DFT results

Within DFT (r2SCAN), CrCo (space group Pmma) is found to have a density of states within about 0.4 eV of the Fermi level of 1.092 states/eV per atom. Sc$_2$TeS (space group R3m) was studied in DFT (r2SCAN), where its density of states within about 0.2 eV of the Fermi level equals 0.227 states/eV per atom and its mean Fermi velocity equals 2.812 10⁵ m/s. The (010) surface of Sc2Te3 (space group P21/m) (8.1 Å film) was studied in MS1, where its electron affinity equals 4.25 eV. NiCo$_2$Si$_2$ (space group Pmma) was studied in DFT (r2SCAN), where its volume equals 11.3 Å³/atom.